First-principles data

Within HSE06 hybrid DFT, orthorhombic ZnAgSc2 in Pmma is found to have a computed VBM–CBM gap of 0.00 eV.
The (100) face of C49 zirconium disilicide (thickness t = 5.5 Å) was studied in HSE12s, where its computed VBM–CBM gap equals 0.00 eV. Measurements on bulk ZrSi2 (Cmcm) find a band gap of 0 eV (metallic, no gap).
The (101) face of tetragonal Al2Os in I4/mmm (thickness t = 8.9 Å) was studied in LAK, where its computed VBM–CBM gap equals 0.00 eV.
Within HSE06 hybrid DFT, the (001) face of tetragonal Pd4P in I4_1/a (thickness t = 5.6 Å) is found to have a computed VBM–CBM gap of 0.00 eV.
The (100) surface of W5Mo7 in C2/m (20.0 Å film) was studied in HSE06 hybrid DFT, where its computed VBM–CBM gap equals 0.00 eV.
The (010) face of monoclinic AlNaSe2 in C2/c (thickness t = 8.8 Å) was studied in HSEsol, where its computed VBM–CBM gap equals 3.73 eV.
Within HSE06+D3(BJ), a (001) film of elemental selenium (Se) (thickness ≈ 11 Å) is found to have a computed VBM–CBM gap of 0.00 eV.
The (101) face of tetragonal AuNiBaP in P4/nmm (thickness t = 11.0 Å) was studied in r2SCAN+SOC, where its computed VBM–CBM gap equals 0.00 eV.